| crystal | symmetry | case | theory | remark | result |
|---|---|---|---|---|---|
| NiPd₃Se₈ | C2/m, monoclinic | - | hybrid DFT (HSE06) | - | calculated monolayer band gap 0.90 eV |
| GaN | - | germanium-for-gallium substitution next to a beryllium-for-gallium substitution (GeGa–BeGa) | hybrid DFT (HSE06) | - | pair binding energy ((Be(Ga)–Ge(Ga))× formed from Be(Ga)′ + Ge(Ga)•, energy cost of separating the pair) 0.50 eV |
| BeTe | F4̄3m, cubic | tellurium vacancy (VTe), at the allowed chemical potentials that minimize its formation energy | r2SCAN with HSE06 band edges | further charges may be stable | energy of defect formation with the Fermi level at the gap centre 3.76 eV |
| orthorhombic CoGeMn | - | dilute W impurity | DFT (r2SCAN) | it replaces Mn; with a chemical potential of -0.31 eV for the replaced atom | enthalpy of solution from the pure element 0.71 eV |
| Ba2P2Se6 | P21/c | Br on Se's site, site 4e at 0.33 0.52 0.26 | hybrid DFT (HSE06) | further charges may be stable | transition level ε(+1/-1) measured from the VBM 1.53 eV; transition level ε(+1/-1) measured down from the CBM 1.60 eV |
| HfO₂ | Pca2₁, orthorhombic | strontium-for-hafnium substitution next to a strontium-for-hafnium substitution (SrHf–SrHf) | hybrid DFT (HSE06) | - | pair binding energy (E_F at midgap, energy cost of separating the pair) -0.61 eV; pair binding energy (E_F at the CBM, energy cost of separating the pair) -0.61 eV; pair binding energy (neutral defects, energy cost of separating the pair) 0.24 eV |
| AsSSc | Pnma, orthorhombic | (001) surface plane, top layer Sc, then S, from the bulk band edges | hybrid DFT (HSE06) | - | CBM depth below vacuum 5.69 eV |
| Ca₂MgPt₂ | Immm, orthorhombic | (011) surface plane, top layer half a layer of Mg, then Pt | DFT (r2SCAN) | - | surface energy 1.04 J/m2 |
| clinobarylite (BaBe₂O₇Si₂) | - | potassium-for-barium substitution (KBa) | r2SCAN with HSE06 band edges | further charges may be stable | number of unpaired electrons per defect of charge 0 1; number of unpaired electrons per defect of charge -1 0.00 |
| Ge₃O₈Si | P3₂21, trigonal | fluorine-for-oxygen substitution (FO), growth environment most conducive to this defect, lattice site 6c (0.19, 0.55, 0.92) | r2SCAN with HSE06 band edges | - | energy of defect formation with the Fermi level at the gap centre 0.47 eV |
| tetragonal MoO₆Sr₂Zn | - | - | r2SCAN with HSE06 band edges | only lower bounds | p-type pinning level above the valence band edge 2.11 eV; depth of the n-type pinning level below E_C -0.30 eV |
| Ag₂B₂S₃Se | C2, monoclinic | sulfur vacancy (VS), direct coordinates 0.26 0.22 0.35, Wyckoff symbol 4c | r2SCAN with HSE06 band edges | - | number of unpaired electrons per defect of charge +2 0.00; number of unpaired electrons per defect of charge 0 0.00; number of unpaired electrons per defect of charge -1 1; number of unpaired electrons per defect of charge -2 0.00 |
| BaO₂Sn | P2₁/c, monoclinic | (010) surface plane, top layer BaSnO, then O | DFT (r2SCAN) | - | direction-averaged surface stress (tensile positive) 0.6 N/m |
| 4H-SiC | P63mc | F on C's site next to Si on C's site | DFT (r2SCAN) | - | pair binding energy ((F(C)–Si(C))••• formed from F(C)••• + Si(C)×, energy cost of separating the pair) 0.25 eV; pair binding energy ((F(C)–Si(C))• formed from F(C)• + Si(C)×, energy cost of separating the pair) 1.39 eV; pair binding energy ((F(C)–Si(C))× formed from F(C)× + Si(C)×, energy cost of separating the pair) 1.46 eV; pair binding energy ((F(C)–Si(C))′ formed from F(C)′ + Si(C)×, energy cost of separating the pair) 1.38 eV |
| calcium ferrite-type Al₂CaO₄ | Pnma, orthorhombic | diffusion of interstitial calcium, ion charge: 2, path: the easiest | HSE06 on a learned potential's paths | - | migration barrier 2.77 eV |
| C₂N₂S₂Sr | C2/c, monoclinic | nitrogen-on-sulfur antisite (NS) | DD-RSH-CAM | - | transition level ε(+1/0) measured from the VBM 1.57 eV; donor ionization energy (+1/0) 4.96 eV; acceptor ionization energy (0/-1) 2.79 eV; transition level ε(0/-1) measured down from the CBM 3.73 eV |